Calculated properties

| crystal | symmetry | case | method | remark | result |
|---|---|---|---|---|---|
| CuGaAl | P4/nmm | (100) surface, 16.3 Å film | r²SCAN | - | density of states within about 0.2 eV of the Fermi energy 0.320 states/eV per atom |
| VW₄Si₃ | I4/mcm | (100) face, 9.6-Å-thick slab | r²SCAN | - | density of states within about 0.2 eV of the Fermi energy 0.649 states/eV per atom |
| palladium silicide | P4/nmm | (100) face, 9.3-Å-thick slab | r²SCAN | - | density of states within about 0.2 eV of the Fermi energy 0.268 states/eV per atom |
| CuBiO₃ | - | (100)-cut slab, ~10 Å thick, indexed on the ordered crystal's axes, outermost Bi replaced by Sb | GGA-PBEsol | - | density of states within about 0.2 eV of the Fermi energy 0.363 states/eV per atom |
| Mn₃Ge | P6₃/mmc | (101̄1) face, 15.0-Å-thick slab | r²SCAN | - | density of states within about 0.2 eV of the Fermi energy 0.718 states/eV per atom; DOS spin polarization near E_F -32.48 %; largest atomic spin magnetic moment 4.098 μ_B |
| Zr₂Ti₂C₃ | C2/m | (010) face, 6.5-Å-thick slab | GGA-PBEsol | - | density of states within about 0.2 eV of the Fermi energy 0.678 states/eV per atom |
| LaZrCu | Cmcm | (001) face, 9.9-Å-thick slab | GGA-PBEsol | - | density of states within about 0.2 eV of the Fermi energy 1.217 states/eV per atom |
| YCoGe2 | Cmcm | - | LDA | - | density of states within about 0.2 eV of the Fermi energy 0.494 states/eV per atom |
| MgIrZn | - | (110)-cut slab, ≈9 Å thick, Mg → Al substitution at the outermost Mg sites | HSE | - | density of states within about 0.2 eV of the Fermi energy 0.383 states/eV per atom |
| YbGa | Pm3̄m | - | WC | - | density of states within about 0.2 eV of the Fermi energy 1.636 states/eV per atom; average Fermi velocity 2.299 10⁵ m/s |
| Y5CuTe4 | I4/m | - | r²SCAN | - | density of states within about 0.2 eV of the Fermi energy 0.374 states/eV per atom |
| Ta4Al5 | I4/mmm | (100) surface, 8.8 Å film | GGA-PBEsol | - | density of states within about 0.2 eV of the Fermi energy 0.627 states/eV per atom |
| Zr3MnAl3Si2 | P-62m | - | GGA-PBEsol | - | density of states within about 0.2 eV of the Fermi energy 0.499 states/eV per atom; Voigt–Reuss–Hill shear modulus 89.19 GPa; VRH Young's modulus 220.2 GPa; elastic tensor component C11 231.6 GPa; elastic tensor component C12 88.11 GPa; elastic tensor component C13 90.83 GPa |
| PdZrWSe6 | Cm | sheet, 1 layer | HSEsol | - | density of states within about 0.2 eV of the Fermi energy 0.206 states/eV per atom |
| YAlSi | P6̄2m | (101̄0) face, 6.0-Å-thick slab | LDA | - | density of states within about 0.2 eV of the Fermi energy 0.392 states/eV per atom |
| Sc5AuCu4 | P4/mmm | (110) surface, 9.2 Å film | LDA | - | density of states within about 0.2 eV of the Fermi energy 0.983 states/eV per atom |
| Au₄Cu₂Zn₃ | C2/m | (010) face, 5.7-Å-thick slab | GGA-PBEsol | doubtful | density of states within about 0.2 eV of the Fermi energy 0.369 states/eV per atom |
| Ta₂Mo | C2/m | - | GGA-PBEsol | - | density of states within about 0.2 eV of the Fermi energy 0.810 states/eV per atom |
| NbTi₅C₆ | C2/m | (010) face, 13.8-Å-thick slab | v2-sregTM | - | density of states within about 0.2 eV of the Fermi energy 0.302 states/eV per atom |
| Fe3Pt4Ni2 | C2/m | - | GGA-PBEsol | - | density of states within about 0.2 eV of the Fermi energy 0.871 states/eV per atom; DOS spin polarization near E_F -37.08 %; largest atomic spin magnetic moment 3.032 μ_B |
| Pt₅In | Cmmm | - | GGA-PBEsol | - | density of states within about 0.2 eV of the Fermi energy 0.928 states/eV per atom |
| Ti₆CoCu | I4/mmm | (100) face, 6.3-Å-thick slab | GGA-PBEsol | - | density of states within about 0.2 eV of the Fermi energy 1.411 states/eV per atom |
| CaMg₆Zn₆ | P6/mmm | (101̄1) face, 4.2-Å-thick slab | GGA-PBEsol | - | density of states within about 0.2 eV of the Fermi energy 0.546 states/eV per atom |
| Pd6AuSb2 | C2/m | (010) surface, 8.3 Å film | HSE | - | density of states within about 0.2 eV of the Fermi energy 0.358 states/eV per atom |